First-principles data

r2SCAN gives tetragonal Zn4SeS2Te (I-4, tetragonal) an atomic volume of 22.4 A^3/atom. r2SCAN gives hexagonal HfMoP (P-62m, hexagonal) an atomic volume of 15.6 A^3/atom. PET-MAD-S 1.6 (machine-learned potential) gives monoclinic In5N2PSbAs (Cm, monoclinic) an atomic volume of 22.8 A^3/atom. LDA predicts that hexagonal VTe2 (P-6m2, hexagonal) ((0001) plane strained biaxially by -1%) has a highest spin magnetic moment among all atomic sites of 1.042 μB. r2SCAN gives orthorhombic Mg2AsN3 (Cmc21, orthorhombic) an electron effective mass m* of 0.29 m₀. r2SCAN+D3(BJ) predicts that trigonal TaMoSSe3 (P3m1, trigonal) has a frequency of the lowest Γ-point optical mode (negative values denote imaginary frequencies) of 22.64 cm⁻¹. PBEsol gives hexagonal Sr2LaSi6 (P6/mmm, hexagonal) an E_f of -0.48 eV/atom. r2SCAN+D3(BJ) predicts that tetragonal V3Se2 (I4/mmm, tetragonal) has an average DOS within approximately ±0.2 eV of the Fermi level of 0.622 states/eV per atom, a Hill shear modulus of 47.07 GPa, a modulus of elasticity (Hill average) of 118.0 GPa, a C11 of 284.0 GPa, a C12 of 77.83 GPa and a C13 of 18.10 GPa.